DFT results

| Crystal | Symmetry | Method | Result | experiment |
|---|---|---|---|---|
| Ba6Ga2O9 | I4/m | r2SCAN | mass density 6.00 g/cm3; energy relative to the most stable decomposition products -13 meV per atom; cohesive energy (E_coh) 5.25 eV per atom | - |
| L10 PdMn | - | r2SCAN | mass density 9.12 g/cm3; energy relative to the most stable decomposition products -82 meV per atom; cohesive energy (E_coh) 4.21 eV per atom; density of states at the Fermi level 0.11 per eV per atom | - |
| CsLiCa2Re2O10 | Cmcm | r2SCAN | mass density 4.77 g/cm3; energy relative to the most stable decomposition products 47 meV per atom; cohesive energy (E_coh) 5.45 eV per atom | - |
| Hf5Mg2O12 | P-1 | r2SCAN | mass density 8.58 g/cm3; energy relative to the most stable decomposition products 42 meV per atom; cohesive energy (E_coh) 7.23 eV per atom | - |
| SnZn4Cu3Ni2 | R3m | HSE06 | mass density 8.57 g/cm3; energy relative to the most stable decomposition products 47 meV per atom | - |
| AlGaSb2 | I-42d | r2SCAN | mass density 4.84 g/cm3; energy relative to the most stable decomposition products 3 meV per atom; cohesive energy (E_coh) 3.13 eV per atom | - |
| Pb2(BF4)F3 | P-1 | r²SCAN+rVV10 | mass density 6.59 g/cm3; cohesive energy (E_coh) 4.70 eV per atom | - |
| NaN4 | I41/amd | r²SCAN+rVV10 | mass density 1.87 g/cm3; energy relative to the most stable decomposition products 33 meV per atom; cohesive energy (E_coh) 4.18 eV per atom; density of states at the Fermi level 0.40 per eV per atom | - |
| WSi2N4 | P63/mmc | r²SCAN+rVV10 | mass density 6.89 g/cm3; energy relative to the most stable decomposition products -78 meV per atom; cohesive energy (E_coh) 6.48 eV per atom | - |
| Bi8Pb4TlNi4 | P21 | r2SCAN | mass density 9.91 g/cm3; energy relative to the most stable decomposition products 49 meV per atom; cohesive energy (E_coh) 2.94 eV per atom; density of states at the Fermi level 0.43 per eV per atom | - |
| Zr32N43 | P-1 | r2SCAN | mass density 5.71 g/cm3; energy relative to the most stable decomposition products 49 meV per atom; cohesive energy (E_coh) 6.92 eV per atom; density of states at the Fermi level 0.16 per eV per atom | - |
| cristobalite-type BAsO4 | I-4 | r2SCAN | mass density 3.63 g/cm3; energy relative to the most stable decomposition products -60 meV per atom; cohesive energy (E_coh) 5.23 eV per atom | density = 3.64 g/cm³ (tetragonal, 298 K) |
| SmTlS2 | R-3m | r²SCAN+rVV10 | mass density 6.48 g/cm3; energy relative to the most stable decomposition products -17 meV per atom | - |
| Ga6RbGe | R-3m | r²SCAN+rVV10 | mass density 5.30 g/cm3; energy relative to the most stable decomposition products 51 meV per atom; cohesive energy (E_coh) 2.97 eV per atom; density of states at the Fermi level 0.31 per eV per atom | - |
| Cu3Au-type Ir3Hf | - | r2SCAN | mass density 20.52 g/cm3; energy relative to the most stable decomposition products -132 meV per atom; cohesive energy (E_coh) 7.80 eV per atom; density of states at the Fermi level 0.65 per eV per atom | - |
| Nb4Mg5O15 | P1 | r2SCAN | mass density 4.62 g/cm3; energy relative to the most stable decomposition products 50 meV per atom; cohesive energy (E_coh) 6.15 eV per atom | - |
| HfNF | P4/mmm | r²SCAN+rVV10 | mass density 8.97 g/cm3; energy relative to the most stable decomposition products 142 meV per atom; cohesive energy (E_coh) 6.88 eV per atom; density of states at the Fermi level 0.01 per eV per atom | - |
| Ag2BaGeS4 | Ama2 | r²SCAN+rVV10 | mass density 4.77 g/cm3; energy relative to the most stable decomposition products 26 meV per atom; cohesive energy (E_coh) 4.03 eV per atom | Ag2BaGeS4 (tetragonal, I-42m): density = 4.898 g/cm³ (calculated from X-ray cell) |
| CoPt6 | P-3m1 | r2SCAN | mass density 19.68 g/cm3; energy relative to the most stable decomposition products 55 meV per atom; cohesive energy (E_coh) 5.58 eV per atom; density of states at the Fermi level 1.35 per eV per atom | - |
| Be4AlSi2C4N | P3m1 | r2SCAN | mass density 2.92 g/cm3; energy relative to the most stable decomposition products 59 meV per atom; cohesive energy (E_coh) 5.73 eV per atom | - |
| NiB | Cmcm | revTPSS | mass density 7.38 g/cm3; density of states at the Fermi level 0.27 per eV per atom | density = 7.13 g/cm³ (CrB type) |
| La2Pt6Ga | C2/m | r2SCAN | mass density 14.63 g/cm3; energy relative to the most stable decomposition products 15 meV per atom; cohesive energy (E_coh) 6.01 eV per atom; density of states at the Fermi level 0.39 per eV per atom | - |
| ZnGa4As4Te | P-3m1 | r²SCAN+rVV10 | mass density 5.45 g/cm3; energy relative to the most stable decomposition products 102 meV per atom; cohesive energy (E_coh) 3.21 eV per atom; density of states at the Fermi level 0.21 per eV per atom | - |
| In2SrI8 | C2/m | optB86b-vdW | mass density 4.50 g/cm3; energy relative to the most stable decomposition products 33 meV per atom | - |
| AgPt3 | R-3m | r2SCAN | mass density 18.38 g/cm3; energy relative to the most stable decomposition products 16 meV per atom; cohesive energy (E_coh) 5.00 eV per atom; density of states at the Fermi level 1.11 per eV per atom | - |
| Hf5Hg4N4 | R-3m | r2SCAN | mass density 13.75 g/cm3; energy relative to the most stable decomposition products 51 meV per atom; cohesive energy (E_coh) 5.23 eV per atom; density of states at the Fermi level 0.35 per eV per atom | - |
| IrScTe | F-43m | r2SCAN | mass density 9.68 g/cm3; energy relative to the most stable decomposition products 76 meV per atom; cohesive energy (E_coh) 5.49 eV per atom | - |
| Cr2Sr3Ge3O12 | Ia-3d | r²SCAN+rVV10 | mass density 5.25 g/cm3; energy relative to the most stable decomposition products -12 meV per atom; cohesive energy (E_coh) 5.55 eV per atom | - |
| KTl3Bi2O8B2 | P1 | r2SCAN | mass density 7.00 g/cm3; energy relative to the most stable decomposition products 56 meV per atom; cohesive energy (E_coh) 4.52 eV per atom | - |
| CuZrSb | F-43m | r2SCAN | mass density 7.60 g/cm3; energy relative to the most stable decomposition products 340 meV per atom; cohesive energy (E_coh) 4.25 eV per atom; density of states at the Fermi level 0.67 per eV per atom | - |
| Al3Pt | Pnma | r2SCAN | mass density 7.06 g/cm3; cohesive energy (E_coh) 4.82 eV per atom; density of states at the Fermi level 0.241 per eV per atom | - |
| Sn8AlPd40Sc7 | I4/mmm | r2SCAN | mass density 9.66 g/cm3; energy relative to the most stable decomposition products 22 meV per atom; cohesive energy (E_coh) 4.65 eV per atom; density of states at the Fermi level 0.22 per eV per atom | - |